{"compound": "In₄ScSbAs₅N", "space_group": "P3m1", "method": "PET-OMat-S (machine-learned potential)", "lowest optical phonon frequency at Γ (imaginary shown as negative) [cm-1]": 20.07}
{"compound": "BaSrTi₂O₆ (BST50)", "space_group": "R3m", "method": "PBE0", "calculated energy band gap [eV]": 4.3, "expt.": "Ba0.5Sr0.5TiO3 (alloy, Pm-3m): optical gap = 3.2 eV (film, spin-coated at 8000 rpm on Si(100), annealed 850 C, reflectance Tauc plot)"}
{"compound": "ZnSiP₂ (zinc silicon phosphide)", "space_group": "Pmn2₁", "method": "DFT (PBE)", "energy per atom referenced to the I4̄2d atomic arrangement [meV/atom]": 76.10}
{"compound": "nitratine (sodium nitrate)", "system": "under an applied pressure of 3 GPa", "method": "DFT (PBE)", "εs": 6, "expt.": "NaNO3 (R-3c) at ambient pressure: static permittivity = 6.85 (292 K, at 200 kHz)"}
{"compound": "HfSeTe", "space_group": "C2/m", "system": "-1.5% strain applied along the [010] axis", "method": "DFT (PBE)", "remark": "doubtful: it includes the strain energy of another functional's geometry", "strain energy per atom [meV/atom]": 5.429}
{"compound": "Cd₂HgZnS₄", "space_group": "P3m1", "system": "-1.6% (0001) biaxial strain", "method": "r2SCAN meta-GGA", "cell volume per atom [Å³/atom]": 24}
{"compound": "TiPt3Si4", "space_group": "Pm", "system": "-1.5% biaxial strain in the (001) plane", "method": "PET-MAD-S 1.6 (machine-learned potential)", "strain energy per atom [meV/atom]": 4.850, "average in-plane stress (tensile positive) [GPa]": -3.504}
{"compound": "CdMg₃Sn₂O₈", "space_group": "Imm2", "method": "MACE-MPA-0 (machine-learned potential)", "bulk modulus K [GPa]": 128}
{"compound": "YAl₂Si₂", "space_group": "P3̄m1", "system": "under an applied pressure of 8 GPa", "method": "r2SCAN meta-GGA", "DOS at the Fermi level [states/eV per atom]": 0.280}
{"compound": "GaB₅N₃As₃", "space_group": "P3m1", "system": "under an applied pressure of 4.5 GPa", "method": "rev-vdW-DF2", "cell volume per atom [Å³/atom]": 10}
{"compound": "Mg₆LuHf", "space_group": "P6̄m2", "method": "DFT (PBE)", "mean density of states in a window of roughly ±0.2 eV centred on EF [states/eV per atom]": 0.620}
{"compound": "GaIn₃O₆", "space_group": "Cm", "method": "DFT (PBE)", "shortest In–neighbor distance in the first coordination shell [Å]": 2.040, "largest In–ligand distance in the first coordination shell [Å]": 2.451}
{"compound": "GeGa₂Te₄", "space_group": "R3̄m", "system": "-1.5% strain applied along the [0001] axis", "method": "optB86b-vdW", "mean density of states in a window of roughly ±0.2 eV centred on EF [states/eV per atom]": 0.432}
{"compound": "NbTi₂O₆", "space_group": "C222", "method": "DFT (PBE)", "magnetic moment [μB/atom]": 0.1}
{"compound": "1T-PtSe2", "space_group": "P-3m1", "system": "-3% biaxial strain in the (0001) plane", "method": "LDA+SOC", "mean density of states in a window of roughly ±0.2 eV centred on EF [states/eV per atom]": 0.260}
{"compound": "FeCo₂NiB₂", "space_group": "Cm", "method": "DFT-LDA", "magnetic moment [μB/atom]": 0.5}